Computed values

We ran r2SCAN on an O atom (bonded to 2 Ga and 1 Zn; 2.76 Å from the defect) at an O vacancy (charge 0; the missing O was bonded to 3 Ga; nearest metals Ga at 1.5 Å, Ga at 1.6 Å, Ga at 2.2 Å, Ga at 3.1 Å and Zn at 3.5 Å) in amorphous ternary oxide containing gallium and zinc in a mole ratio of 5 to 1 (remark: such values missed their lab check; a learned potential made the glass) and found that its ¹⁷O quadrupole coupling constant (C_Q) is 5.19 MHz and its asymmetry ηQ of the quadrupole coupling tensor is 0.28.

When an O atom (bonded to 3 Ga at 1.85 to 1.92 Å) (the lower in coupling of 2 such) in Ga₂O₃ with an amorphous structure (quenched sample no. 6, free of defects) is calculated with LAK on r²SCAN geometries (remark: such values missed their lab check; a learned potential made the glass), the ¹⁷O quadrupole coupling constant (C_Q) is 5.11 MHz.

We ran LAK on r²SCAN geometries on an O atom (bonded to 1 Ga and 2 Zn; 2.54 Å from the defect) at an O vacancy with one H 2.2 Å away (charge -1; as H on metal; the missing O was bonded to 3 Ga; the metals nearest to the vacant site are Ga at 1.6 Å, Ga at 1.6 Å, Ga at 2.5 Å, Ga at 3.2 Å and Ga at 3.3 Å) in non-crystalline In–Ga–Zn oxide with [In]:[Ga]:[Zn] = 1:3:2 (remark: such values missed their lab check; a learned potential made the glass; metals trap two of the electrons, and in HSE06 such forms are almost never as stable as charge +1; the sign means little, as η is near 1) and found that its ¹⁷O quadrupole coupling constant (C_Q) is 4.17 MHz.

When an O atom (bonded to 2 In, 1 Ga and 1 Zn; 2.92 Å from the defect) at an O vacancy holding one H (charge +1; as H on metal; the missing O was bonded to 2 In and 2 Zn; nearest metals In at 1.9 Å, Zn at 2.0 Å, Zn at 2.2 Å, In at 3.0 Å and Ga at 3.0 Å) in non-crystalline In–Ga–Zn oxide with [In]:[Ga]:[Zn] = 1:1:4 is calculated with HSE06 on r²SCAN geometries (remark: such values missed their lab check; a learned potential made the glass), the ¹⁷O quadrupole coupling constant (C_Q) is -1.82 MHz.

When an O atom (bonded to 3 Ga; to 2 Ga and 2 Zn without the defect; 1.74 Å from the defect) at an O vacancy (charge +2; the missing O was bonded to 3 Ga; nearest metals Ga at 2.0 Å, Ga at 2.5 Å, Ga at 3.1 Å, Ga at 3.5 Å and Ga at 3.5 Å) in amorphous ternary oxide containing gallium and zinc in a mole ratio of 2 to 1 is calculated with r2SCAN (remark: such values missed their lab check; a learned potential made the glass), the ¹⁷O quadrupole coupling constant (C_Q) is 5.17 MHz and the asymmetry ηQ of the quadrupole coupling tensor is 0.67.

When an O atom (of a hydroxyl; neighbours Ga at 1.94 Å (which has 5 O), Ga at 1.95 Å (5 O); H at 0.969 Å; 0.97 Å from the defect) at interstitial H (charge +1; as a hydroxyl; nearest metals Ga at 2.5 Å, Ga at 2.6 Å, Ga at 2.6 Å, Ga at 3.1 Å and Ga at 3.2 Å) in non-crystalline In–Ga–Zn oxide with [In]:[Ga]:[Zn] = 1:4:1 is calculated with LAK on r²SCAN geometries (remark: such values missed their lab check; a learned potential made the glass), the ¹⁷O quadrupole coupling constant (C_Q) is -6.42 MHz and the asymmetry ηQ of the quadrupole coupling tensor is 0.61.

When an O atom (bonded to 3 Ga; to 2 Ga without the defect; 3.96 Å from the defect) at an O vacancy holding one H (charge +1; as H on metal; the missing O was bonded to 3 Ga; nearest metals Ga at 1.8 Å, Ga at 2.0 Å, Ga at 2.1 Å, Ga at 3.1 Å and Ga at 3.6 Å) in amorphous ternary oxide containing indium and gallium in a mole ratio of 1 to 5 is calculated with r2SCAN (remark: such values missed their lab check; a learned potential made the glass), the ¹⁷O quadrupole coupling constant (C_Q) is 6.17 MHz and the asymmetry ηQ of the quadrupole coupling tensor is 0.36.

We ran r2SCAN on an O atom (neighbours Ga at 1.82 Å (which has 4 O), In at 2.16 Å (5 O), In at 2.19 Å (6 O); 3.47 Å from the defect) at an O vacancy with one H 2.3 Å away (charge +1; as H on metal; the missing O was bonded to 1 In, 1 Ga and 1 Zn; the metals nearest to the vacant site are In at 2.1 Å, Zn at 2.4 Å, Ga at 3.3 Å, In at 3.5 Å and Zn at 3.7 Å) in amorphous InGaZnO4 of low density (5.24 g/cm³) (remark: such values missed their lab check; a learned potential made the glass; includes a lasting rearrangement of the glass; the sign means little, as η is near 1) and found that its ¹⁷O quadrupole coupling constant (C_Q) is -4.32 MHz and its asymmetry ηQ of the quadrupole coupling tensor is 0.99.

When an O atom (bonded to 2 In and 2 Ga; to 1 In and 2 Ga without the defect; 3.34 Å from the defect) at an O vacancy holding one H (charge +1; as H on metal; the missing O was bonded to 1 In and 2 Ga; nearest metals Ga at 1.8 Å, In at 1.9 Å, Ga at 2.8 Å, Ga at 3.3 Å and Ga at 3.4 Å) in non-crystalline In–Ga–Zn oxide with [In]:[Ga]:[Zn] = 2:3:1 is calculated with r2SCAN (remark: such values missed their lab check; a learned potential made the glass), the ¹⁷O quadrupole coupling constant (C_Q) is -2.34 MHz and the asymmetry ηQ of the quadrupole coupling tensor is 0.80.

When an O atom (bonded to 2 In, 1 Ga and 1 Zn at 1.93 to 2.34 Å) in non-crystalline In–Ga–Zn oxide with [In]:[Ga]:[Zn] = 3:1:1 (quenched sample no. 7, free of defects) is calculated with r²SCAN with semicore states (remark: such values missed their lab check; a learned potential made the glass), the ¹⁷O quadrupole coupling constant (C_Q) is 2.39 MHz.

We ran r2SCAN on an O atom (bonded to 1 In and 3 Zn; 2.73 Å from the defect) at an O vacancy holding one H (charge -1; as H on metal; the missing O was bonded to 1 Ga and 2 Zn; nearest metals Zn at 1.6 Å, Ga at 1.7 Å, Zn at 2.1 Å, Zn at 3.2 Å and Ga at 3.3 Å) in amorphous In-Ga-Zn oxide (In:Ga:Zn = 1:1:2) (remark: such values missed their lab check; a learned potential made the glass; it may ionize in a larger cell; metals trap two of the electrons, and in HSE06 such forms are almost never as stable as charge +1) and found that its ¹⁷O quadrupole coupling constant (C_Q) is 3.52 MHz and its asymmetry ηQ of the quadrupole coupling tensor is 0.76.

We ran r²SCAN with semicore states on an O atom (bonded to 1 In and 2 Ga at 1.83 to 2.17 Å) in amorphous ternary oxide containing indium and gallium in a mole ratio of 1 to 1 (quenched sample no. 6, free of defects) (remark: such values missed their lab check; a learned potential made the glass) and found that its ¹⁷O quadrupole coupling constant (C_Q) is 3.72 MHz.

When an O atom (bonded to 2 Ga and 1 Zn; 1.98 Å from the defect) at an O vacancy holding two H (charge +2; as one H on metal and a hydroxyl; the missing O was bonded to 1 Ga and 2 Zn; nearest metals Ga at 1.7 Å, Zn at 2.1 Å, Zn at 2.1 Å, Zn at 2.9 Å and Zn at 3.8 Å) in amorphous ternary oxide containing gallium and zinc in a mole ratio of 1 to 1 is calculated with HSE06 on r²SCAN geometries (remark: such values missed their lab check; a learned potential made the glass), the ¹⁷O quadrupole coupling constant (C_Q) is -3.71 MHz.

When an O atom (bonded to 3 In and 1 Zn; 3.38 Å from the defect) at an O vacancy (charge 0; the missing O was bonded to 2 In and 2 Zn; nearest metals Zn at 1.6 Å, Zn at 1.7 Å, In at 2.0 Å, In at 2.3 Å and Ga at 3.3 Å) in non-crystalline In–Ga–Zn oxide with [In]:[Ga]:[Zn] = 5:1:3 is calculated with LAK on r²SCAN geometries (remark: such values missed their lab check; a learned potential made the glass; the structure isn't a minimum in HSE06), the ¹⁷O quadrupole coupling constant (C_Q) is 1.82 MHz.

When an O atom (bonded to 3 In and 1 Zn; 3.90 Å from the defect) at an O vacancy holding two H (charge 0; as two H on metals; the missing O was bonded to 4 In; nearest metals In at 1.9 Å, In at 2.1 Å, In at 2.4 Å, In at 2.6 Å and In at 3.4 Å) in amorphous In-Zn oxide (In:Zn = 2:1) is calculated with r2SCAN (remark: such values missed their lab check; a learned potential made the glass), the ¹⁷O quadrupole coupling constant (C_Q) is 3.58 MHz and the asymmetry ηQ of the quadrupole coupling tensor is 0.21.

We ran HSE06 on r²SCAN geometries on an O atom (bonded to 4 Zn; 3.26 Å from the defect) (the higher in coupling of 2 such) at an O vacancy with one H 3.5 Å away (charge -1; as H on metal; the missing O was bonded to 1 In and 3 Zn; the metals nearest to the vacant site are Zn at 1.5 Å, Zn at 2.0 Å, Zn at 2.1 Å, In at 2.1 Å and In at 3.5 Å) in amorphous ternary oxide containing indium and zinc in a mole ratio of 1 to 3 (remark: such values missed their lab check; a learned potential made the glass; it may ionize in a larger cell; metals trap two of the electrons, and in HSE06 such forms are almost never as stable as charge +1) and found that its ¹⁷O quadrupole coupling constant (C_Q) is 1.77 MHz.